At the DFT-HSE06 level, Na2SiO3 (space group Cmc21) shows a net spin moment of 0.0 μB/atom.
At the DFT-r2SCAN level, I2O5 (space group Cm) shows a theoretical direct gap Eg^dir of 2.85 eV.